Simulation summary

Within r2SCAN ΔSCF on r2SCAN+rVV10 geometries, a surface Hf atom (bonded to 6 O, and to O of the adsorbate; 1.8 Å below the adsorbate-free surface's top heavy atom) beside the adsorbed product of the step O-MoF5* + H2O → O-MoF4(OH)* + HF (earlier: MoF6 binds at O-H and loses F as HF) on surface-hydroxylated m-HfO2(-111) (2.3 OH_t and 2.3 OH_br per nm²) (coverage 0.76 per nm²) (remark: its lab check passed, but had no case like this; its calibration, in a metal, may not carry over; the product may have lower forms; less sure for a transition metal in a compound) is found to have a core-level Hf 4f7/2 binding energy (from the vacuum level of the adsorbate-free surface, calibrated to one measured line) of 21.49 eV.